Calculated properties

r²SCAN+rVV10 shifted to the HSE06 gap gives K2Cd2OSe2 in C2/m a calculated onset energy in excess of the band gap E_g of 0.07 eV, a direct absorption edge (α = 10 μm⁻¹) of 3.40 eV, a direct contribution to the absorption coefficient at 589 nm of 0.00 per μm and a η_max of an ideal 0.5 μm thick solar cell (direct transitions only) of 13.1 %.
r²SCAN+rVV10 shifted to the HSE06 gap predicts that Cs3Sm2AcTe6 in C2/m (remark: 4f levels left out) has a calculated onset energy in excess of the band gap E_g of 0.59 eV, a direct absorption edge (α = 10 μm⁻¹) of 2.83 eV, a direct contribution to the absorption coefficient at 589 nm of 0.00 per μm and a η_max of an ideal 0.5 μm thick solar cell (direct transitions only) of 7.0 %.
r²SCAN+rVV10 shifted to the HSE06 gap predicts that Rb2Ba3Cu2Sb2S10 in C2/m has a calculated onset energy in excess of the band gap E_g of 0.07 eV, a direct absorption edge (α = 10 μm⁻¹) of 2.78 eV, a direct contribution to the absorption coefficient at 589 nm of 0.00 per μm and a η_max of an ideal 0.5 μm thick solar cell (direct transitions only) of 13.9 %.
r²SCAN+U shifted to the HSE06 gap predicts that rubidium potassium uranium bromide (Rb₂KUBr₈) in P2/m has a calculated onset energy in excess of the band gap E_g of 0.06 eV, a direct absorption edge (α = 10 μm⁻¹) of 1.82 eV, a direct contribution to the absorption coefficient at 589 nm of 1.6 per μm and a η_max of an ideal 0.5 μm thick solar cell (direct transitions only) of 23.5 %.
r²SCAN+rVV10 shifted to the HSE06 gap predicts that SnGeTe₂ in Pnma has a calculated onset energy in excess of the band gap E_g of 0.39 eV, a direct absorption edge (α = 10 μm⁻¹) of 1.67 eV, a direct contribution to the absorption coefficient at 589 nm of 29 per μm and a η_max of an ideal 0.5 μm thick solar cell (direct transitions only) of 14.2 %.
r²SCAN+rVV10 shifted to the HSE06 gap gives Cs3Nb2Cl9 in P63/mmc a calculated onset energy in excess of the band gap E_g of 0.04 eV, a direct absorption edge (α = 10 μm⁻¹) of 1.42 eV, a direct contribution to the absorption coefficient at 589 nm of 0.24 per μm and a η_max of an ideal 0.5 μm thick solar cell (direct transitions only) of 21.4 %.
r²SCAN shifted to the HSE06 gap gives CeAgPa2O8 in F222 a calculated onset energy in excess of the band gap E_g of 0.22 eV, a direct absorption edge (α = 10 μm⁻¹) of 2.09 eV and a η_max of an ideal 0.5 μm thick solar cell (direct transitions only) of 12.5 %.
r²SCAN shifted to the HSE06 gap predicts that Ir₂V₂GeSi in Pm has a calculated onset energy in excess of the band gap E_g of 0.80 eV, a direct absorption edge (α = 10 μm⁻¹) of 2.07 eV, a direct contribution to the absorption coefficient at 589 nm of 24 per μm and a η_max of an ideal 0.5 μm thick solar cell (direct transitions only) of 13.5 %.
r²SCAN shifted to the HSE06 gap with spin–orbit coupling gives lithium calcium bismuth antimonide (Li₃Ca₃Bi₂Sb) in P6̄2m a calculated onset energy in excess of the band gap E_g of 0.14 eV, a direct absorption edge (α = 10 μm⁻¹) of 2.09 eV, a direct contribution to the absorption coefficient at 589 nm of 11 per μm and a η_max of an ideal 0.5 μm thick solar cell (direct transitions only) of 26.0 %.
r²SCAN shifted to the HSE06 gap gives RhSbSe in Pca2₁ a calculated onset energy in excess of the band gap E_g of 0.41 eV, a direct absorption edge (α = 10 μm⁻¹) of 1.74 eV, a direct contribution to the absorption coefficient at 589 nm of 24 per μm and a η_max of an ideal 0.5 μm thick solar cell (direct transitions only) of 21.7 %.
r²SCAN+U shifted to the HSE06 gap gives CoP4O12 in P21 a calculated onset energy in excess of the band gap E_g of 0.00 eV, a direct absorption edge (α = 10 μm⁻¹) of 1.41 eV, a direct contribution to the absorption coefficient at 589 nm of 3.2 per μm and a η_max of an ideal 0.5 μm thick solar cell (direct transitions only) of 33.0 %.
r²SCAN+U shifted to the HSE06 gap predicts that titanium vanadium oxide (Ti₃V₅O₁₆) in Cm has a calculated onset energy in excess of the band gap E_g of 0.11 eV, a direct absorption edge (α = 10 μm⁻¹) of 2.53 eV, a direct contribution to the absorption coefficient at 589 nm of 0.00 per μm and a η_max of an ideal 0.5 μm thick solar cell (direct transitions only) of 15.7 %.
r²SCAN shifted to the HSE06 gap predicts that lithium scandium zirconium sulfide (Li₂Sc₂ZrS₆) in C2/m has a calculated onset energy in excess of the band gap E_g of 0.88 eV, a direct absorption edge (α = 10 μm⁻¹) of 3.20 eV, a direct contribution to the absorption coefficient at 589 nm of 0.00 per μm and a η_max of an ideal 0.5 μm thick solar cell (direct transitions only) of 2.8 %.
r²SCAN shifted to the HSE06 gap with spin–orbit coupling predicts that barium strontium bismuth oxide (Ba₂Sr₂Bi₂O) in I4/mmm has a calculated onset energy in excess of the band gap E_g of 0.06 eV, a direct absorption edge (α = 10 μm⁻¹) of 1.91 eV, a direct contribution to the absorption coefficient at 589 nm of 15 per μm and a η_max of an ideal 0.5 μm thick solar cell (direct transitions only) of 10.7 %.
r²SCAN shifted to the HSE06 gap gives lithium lanthanum rhodium oxide (LiLa₄RhO₈) in Cmmm a calculated onset energy in excess of the band gap E_g of 0.02 eV, a direct absorption edge (α = 10 μm⁻¹) of 2.74 eV, a direct contribution to the absorption coefficient at 589 nm of 0.017 per μm and a η_max of an ideal 0.5 μm thick solar cell (direct transitions only) of 10.2 %.
r²SCAN+U shifted to the HSE06 gap predicts that barium cerium vanadium oxide (Ba₃CeV₂O₉) in C2 has a calculated onset energy in excess of the band gap E_g of 0.10 eV, a direct absorption edge (α = 10 μm⁻¹) of 2.94 eV, a direct contribution to the absorption coefficient at 589 nm of 0.00 per μm and a η_max of an ideal 0.5 μm thick solar cell (direct transitions only) of 6.1 %.
r²SCAN+U shifted to the HSE06 gap gives nickel oxide (Ni₃O₄) in Cmmm a calculated onset energy in excess of the band gap E_g of 0.40 eV, a direct absorption edge (α = 10 μm⁻¹) of 2.86 eV, a direct contribution to the absorption coefficient at 589 nm of 0.00 per μm and a η_max of an ideal 0.5 μm thick solar cell (direct transitions only) of 9.1 %.
r²SCAN+U shifted to the HSE06 gap predicts that NiVO(PO4)2 in Pnma has a calculated onset energy in excess of the band gap E_g of 0.00 eV, a direct absorption edge (α = 10 μm⁻¹) of 1.92 eV, a direct contribution to the absorption coefficient at 589 nm of 8.4 per μm and a η_max of an ideal 0.5 μm thick solar cell (direct transitions only) of 31.9 %.
r²SCAN+rVV10 shifted to the HSE06 gap predicts that GaSeS in P1 has a calculated onset energy in excess of the band gap E_g of 0.11 eV, a direct absorption edge (α = 10 μm⁻¹) of 3.20 eV, a direct contribution to the absorption coefficient at 589 nm of 1.5 per μm and a η_max of an ideal 0.5 μm thick solar cell (direct transitions only) of 21.2 %.
r²SCAN+rVV10 shifted to the HSE06 gap predicts that potassium terbium bismuth telluride (K₃TbBi₂Te₆) in C2/m (remark: 4f levels left out) has a calculated onset energy in excess of the band gap E_g of 0.18 eV, a direct absorption edge (α = 10 μm⁻¹) of 2.54 eV, a direct contribution to the absorption coefficient at 589 nm of 0.00 per μm and a η_max of an ideal 0.5 μm thick solar cell (direct transitions only) of 11.7 %.
r²SCAN+rVV10 shifted to the HSE06 gap predicts that Cu₂Cs₂Sb₂Se₅ in P1̄ has a calculated onset energy in excess of the band gap E_g of 0.35 eV, a direct absorption edge (α = 10 μm⁻¹) of 2.37 eV, a direct contribution to the absorption coefficient at 589 nm of 2.2 per μm and a η_max of an ideal 0.5 μm thick solar cell (direct transitions only) of 21.8 %.
r²SCAN shifted to the HSE06 gap with spin–orbit coupling predicts that bismuth iridium sulfide (Bi₃IrS₆) in P2₁/m has a calculated onset energy in excess of the band gap E_g of 0.13 eV, a direct absorption edge (α = 10 μm⁻¹) of 1.67 eV, a direct contribution to the absorption coefficient at 589 nm of 13 per μm and a η_max of an ideal 0.5 μm thick solar cell (direct transitions only) of 28.5 %.
r²SCAN+rVV10 shifted to the HSE06 gap predicts that Y2Se2S in C2/m has a calculated onset energy in excess of the band gap E_g of 0.55 eV, a direct absorption edge (α = 10 μm⁻¹) of 3.18 eV, a direct contribution to the absorption coefficient at 589 nm of 0.00 per μm and a η_max of an ideal 0.5 μm thick solar cell (direct transitions only) of 7.0 %.
r²SCAN shifted to the HSE06 gap predicts that Ba3BiRu2O9 in C2/c has a calculated onset energy in excess of the band gap E_g of 0.05 eV, a direct absorption edge (α = 10 μm⁻¹) of 1.95 eV, a direct contribution to the absorption coefficient at 589 nm of 5.9 per μm and a η_max of an ideal 0.5 μm thick solar cell (direct transitions only) of 24.4 %.
r²SCAN shifted to the HSE06 gap gives thallium rhodium fluoride (TlRhF₅) in C2/c a calculated onset energy in excess of the band gap E_g of 0.02 eV, a direct absorption edge (α = 10 μm⁻¹) of 1.85 eV, a direct contribution to the absorption coefficient at 589 nm of 7.5 per μm and a η_max of an ideal 0.5 μm thick solar cell (direct transitions only) of 27.6 %.
r²SCAN shifted to the HSE06 gap gives lithium copper thorium selenide (Li₂Cu₂ThSe₄) in C2/m a calculated onset energy in excess of the band gap E_g of 0.81 eV, a direct absorption edge (α = 10 μm⁻¹) of 2.92 eV, a direct contribution to the absorption coefficient at 589 nm of 0.61 per μm and a η_max of an ideal 0.5 μm thick solar cell (direct transitions only) of 13.7 %.
r²SCAN+rVV10 shifted to the HSE06 gap predicts that KSmGeSe4 in P21 (remark: 4f levels left out) has a calculated onset energy in excess of the band gap E_g of 0.19 eV, a direct absorption edge (α = 10 μm⁻¹) of 3.30 eV, a direct contribution to the absorption coefficient at 589 nm of 0.00 per μm and a η_max of an ideal 0.5 μm thick solar cell (direct transitions only) of 8.5 %.
r²SCAN+rVV10 shifted to the HSE06 gap predicts that URb₂Se₃S in Immm has a calculated onset energy in excess of the band gap E_g of 0.13 eV, a direct absorption edge (α = 10 μm⁻¹) of 1.31 eV, a direct contribution to the absorption coefficient at 589 nm of 24 per μm and a η_max of an ideal 0.5 μm thick solar cell (direct transitions only) of 27.8 %.
r²SCAN+U shifted to the HSE06 gap predicts that neodymium dysprosium chromium oxide (NdDyCr₂O₈) in F222 (remark: 4f levels left out) has a calculated onset energy in excess of the band gap E_g of 0.24 eV, a direct absorption edge (α = 10 μm⁻¹) of 2.40 eV, a direct contribution to the absorption coefficient at 589 nm of 0.00 per μm and a η_max of an ideal 0.5 μm thick solar cell (direct transitions only) of 10.2 %.
r²SCAN+rVV10 shifted to the HSE06 gap gives MoW₃Te₆Se₂ in P3m1 a calculated onset energy in excess of the band gap E_g of 0.79 eV, a direct absorption edge (α = 10 μm⁻¹) of 1.70 eV, a direct contribution to the absorption coefficient at 589 nm of 29 per μm and a η_max of an ideal 0.5 μm thick solar cell (direct transitions only) of 10.0 %.
r²SCAN+rVV10 shifted to the HSE06 gap predicts that sodium yttrium neptunium selenide (Na₄YNp₃Se₈) in R3̄m has a calculated onset energy in excess of the band gap E_g of 0.24 eV, a direct absorption edge (α = 10 μm⁻¹) of 2.20 eV, a direct contribution to the absorption coefficient at 589 nm of 8.1 per μm and a η_max of an ideal 0.5 μm thick solar cell (direct transitions only) of 23.7 %.
r²SCAN shifted to the HSE06 gap gives sodium cobalt sulfide (NaCoS₂) in P3̄m1 a calculated onset energy in excess of the band gap E_g of 0.57 eV, a direct absorption edge (α = 10 μm⁻¹) of 2.70 eV, a direct contribution to the absorption coefficient at 589 nm of 0.00 per μm and a η_max of an ideal 0.5 μm thick solar cell (direct transitions only) of 7.8 %.